Computed values

Q: What does DFT-HSE06 give for NaScNb(PO<sub>4</sub>)<sub>3</sub> [R3c]?
A: The calculated band gap is 4.18 eV.

Q: What does DFT-r2SCAN give for Ti3PdZn6 [P21/m]?
A: The calculated band gap is 0.00 eV.